1. PbZr2O2 [I4/mmm, no. 139]: r2SCAN Fermi-level DOS including spin-orbit effects 0.49 per eV per atom
2. Sc4Pd2PtAg [R-3m]: r2SCAN Fermi-level DOS including spin-orbit effects 0.56 per eV per atom
3. Ti10Al3Sb3 [P-62m]: r2SCAN Fermi-level DOS including spin-orbit effects 0.62 per eV per atom
4. LaPt3Al2 [P6/mmm, no. 191]: r2SCAN Fermi-level DOS including spin-orbit effects 0.31 per eV per atom, atomisation energy per atom including spin-orbit effects 5.58 eV per atom